Crystal  Symmetry  System  experiment  Theory  Remark  Result
Al5NP4  I-4, No. 82  -  -  r²SCAN+D4  doubtful: it includes the strain energy of another functional's geometry  formation energy from the elements -0.84 eV/atom
MnFeSn4 intermetallic  I422, No. 97  (100) face, film 9.7 angstroms in thickness  -  HSE06 hybrid DFT  -  magnetic moment 1.05 μB per atom
Ba2CN2BrI  Cm, No. 8  substitutional sulfur on the nitrogen site (site 1 of 2), sublattice concentration 1/8  -  r2SCAN meta-GGA  -  theoretical largest energy gap near the Fermi level 3.143 eV; theoretical HOMO-LUMO gap 0.439 eV
Ta3W2Mo intermetallic  P2/m, No. 10  -  -  DFT (PBEsol)  -  lowest zone-center optical phonon frequency (negative if imaginary) 99.84 1/cm
zincblende InSb  F-43m, No. 216  substitutional scandium on the indium site, sublattice concentration 1/16  undoped InSb (zincblende, F-43m): band gap = 0.17 eV (300 K)  r²SCAN+D3(BJ)  -  theoretical largest energy gap near the Fermi level 0.483 eV; theoretical HOMO-LUMO gap 0.483 eV
Zr2AuZn intermetallic  P4/mmm, No. 123  neutral vacant zinc site, calculated in a cell of 32 atoms  -  r²SCAN+SOC  -  electronic DOS in a window of about ±0.4 eV centered on the Fermi energy 0.948 states/eV per atom
magnesium cadmium telluride (Mg2Cd3Te5)  Cm, No. 8  neutral vacant tellurium site (site 2 of 5), 30-atom simulation cell, with respect to the elemental phases  -  r²SCAN+rVV10  doubtful: it includes the strain energy of another functional's geometry  formation energy 3.55 eV
vanadium nickel ruthenium silicide (VNi3RuSi3)  I212121, No. 24  -  -  PET-OMat-S (machine-learned potential)  -  atomic volume 11.9 Å³ per atom
CaNb2Ir2  I4/mmm  Pd substituting for Ir, 1 in 10  -  DFT (PBEsol)  -  electronic DOS in a window of about ±0.4 eV centered on the Fermi energy 0.569 states/eV per atom
rubidium copper fluoride (RbCuF3)  P4/mbm, No. 127  neutral vacant fluorine site (6-fold site), 30-atom simulation cell, with respect to the elemental phases  -  HSE06 hybrid DFT  doubtful: it includes the strain energy of another functional's geometry  formation energy 2.68 eV
NbSi2C3  Imm2, No. 44  -  -  HSE06 hybrid DFT  -  theoretical band gap Eg 0.00 eV
Ta2Co intermetallic  I4/mcm, No. 140  substitutional bismuth on the tantalum site, sublattice concentration 1/16  -  SevenNet-0 (machine-learned potential)  -  substitution energy E_sub 1.66 eV
calcium indium titanium oxide (CaIn2TiO6)  R3, No. 146  neutral vacant oxygen site (3-fold site), 40-atom simulation cell, with respect to the elemental phases  -  HSE06 hybrid DFT  doubtful: it includes the strain energy of another functional's geometry  formation energy 4.51 eV
Ag4TeO4S  P213, No. 198  substitutional zinc on the silver site (3-fold site), sublattice concentration 1/16  -  r²SCAN+D3(BJ)  doubtful  net spin magnetisation per cell 0.926 μ_B
Pd4NiPt intermetallic  P1, No. 1  -  -  SevenNet-l3i5 (machine-learned potential)  -  atomic volume 14.9 Å³ per atom
Al2In2AsSb3  P1, No. 1  neutral arsenic self-interstitial, calculated in a cell of 32 atoms  -  HSE06 hybrid DFT  -  largest displacement magnitude among host-lattice atoms 1.278 angstrom